C18H4F4N4Se4 in P-1, on the lattice of C18H4F4N4S4 by r2SCAN+D4 (remark: doubtful) => effective mass of electrons 1.69 m_0
PbVO$_{3}$ in P2$_{1}$/m by HSE06 => theoretical band-gap energy 2.8 eV
Mg$_{2}$SnGeO$_{4}$ in Cm by PBEsol => ΔE$_{f}$ -1.8 eV atom⁻¹
MnAl$_{2}$TiO$_{6}$ in R3, -1% biaxial strain parallel to (0001) by LC-ωPBE (remark: not the ground state) => theoretical band-gap energy 8.8 eV
C$_{24}$F$_{16}$N$_{2}$ in P2$_{1}$/c by r2SCAN+D3(BJ) => average distance from the F site to its first coordination shell 1.329 angstrom
Sb$_{2}$InSn in P4/mmm by HSE06 => polycrystalline shear modulus in the Voigt-Reuss-Hill approximation 22.53 GPa, Hill Young's modulus E$_{H}$ 59.71 GPa, second-order elastic constant C$_{11}$ 86.83 GPa, second-order elastic constant C$_{12}$ 61.17 GPa, second-order elastic constant C$_{13}$ 28.84 GPa, second-order elastic constant C$_{33}$ 102.2 GPa
W$_{3}$MoSi$_{8}$ in Cmmm, +3.6% biaxial strain parallel to (010) by r2SCAN => distance from Si to its farthest first-shell neighbor 2.700 angstrom, lattice strain perpendicular to the (010) planes -1.042 %
LuNi$_{2}$ Laves phase in Fd$\bar{3}$m, in the unit cell of PuNi$_{2}$ by optPBE-vdW => mean density of states in a window of roughly ±0.2 eV centred on E$_{F}$ 0.688 states/eV per atom, polycrystalline shear modulus in the Voigt-Reuss-Hill approximation 44.75 GPa, Hill Young's modulus E$_{H}$ 118.7 GPa, second-order elastic constant C$_{11}$ 157.8 GPa, second-order elastic constant C$_{12}$ 92.55 GPa, second-order elastic constant C$_{44}$ 55.27 GPa
MnFe$_{3}$Te$_{4}$ in P$\bar{4}$2m by r2SCAN (remark: doubtful) => ΔE$_{f}$ -0.1 eV atom⁻¹
Sc$_{5}$CoGa$_{4}$ in P4/mmm by PBEsol+DMFT => largest long-lived d-shell local moment in the paramagnetic state 0.479 Bohr magnetons, largest instantaneous d-electron local moment 1.498 Bohr magnetons, quasiparticle mass enhancement 1.315
WNi4Al3 in I4/mmm by r2SCAN+rVV10 => mean density of states in a window of roughly ±0.2 eV centred on E$_{F}$ 0.499 states/eV per atom
Pb$_{3}$HgSe$_{4}$ in P4/mmm by r2SCAN => mean atomic volume 28 Å³ per atom
FePtAl2 in P4/mmm by LDA => mean density of states in a window of roughly ±0.2 eV centred on E$_{F}$ 0.237 states/eV per atom, average electron speed at the Fermi level 5.279 10⁵ m/s, polycrystalline shear modulus in the Voigt-Reuss-Hill approximation 97.91 GPa, Hill Young's modulus E$_{H}$ 254.8 GPa, second-order elastic constant C$_{11}$ 286.9 GPa, second-order elastic constant C$_{12}$ 187.8 GPa
Ti$_{4}$ReCo in Cmmm by PBEsol => Θ$_{D}$ (elastic) 413.5 K
ZnHg$_{3}$P$_{8}$ in C2/m, -0.75% biaxial strain parallel to (100) by HSE06+D3(BJ) => mean density of states in a window of roughly ±0.4 eV centred on E$_{F}$ 0.139 states/eV per atom
In$_{3}$Ga$_{4}$SbAs$_{6}$ in R3m, -2% biaxial strain parallel to (0001) by r2SCAN => ΔE vs. the undeformed cell 9.360 meV/atom, average in-plane stress (tensile positive) -2.895 GPa
SrPbW$_{2}$O$_{8}$ in I$\bar{4}$ by r2SCAN => ΔE$_{f}$ -2.5 eV atom⁻¹
Sc$_{5}$Pt$_{4}$Sn in P4/mmm, uniaxial [100] strain of +2.4% by r2SCAN (remark: doubtful: the k-mesh, or the interpolation on it, may be too coarse) => length of lattice vector c 17.63 angstrom, shortest Sc–neighbor distance in the first coordination shell 2.838 angstrom, average Poisson strain -1.174 %
K2AgAuSe2 in P-6m2 by MACE-MPA-0 (machine-learned potential) (remark: without LO-TO splitting) => maximum zone-center phonon frequency (no LO-TO splitting) 152 1/cm
MnPtCoAl in F-43m by OFR2 => total magnetic moment per atom 1.2 μB per atom
SnMnCrO$_{6}$ in P312 by r2SCAN => ΔE$_{f}$ -2.0 eV atom⁻¹
InGeO$_{3}$ in P$\bar{3}$1m by SevenNet-l3i5 (machine-learned potential) => mean atomic volume 15 Å³ per atom
Cu$_{2}$HgSiSeTe$_{3}$ in P1 by PET-OMAD-S (machine-learned potential) => polycrystalline shear modulus in the Voigt-Reuss-Hill approximation 15.59 GPa, Hill Young's modulus E$_{H}$ 42.15 GPa, ν (Hill average) 0.351, speed of sound (longitudinal, polycrystalline) 3.250 km/s, transverse elastic wave velocity in the polycrystal 1.555 km/s, Θ$_{D}$ (elastic) 175.0 K
MgZn$_{3}$S$_{2}$Se$_{2}$ in Pmm2, in the unit cell of CdZn$_{3}$S$_{2}$Se$_{2}$ by HSE12s => incompressibility 58 GPa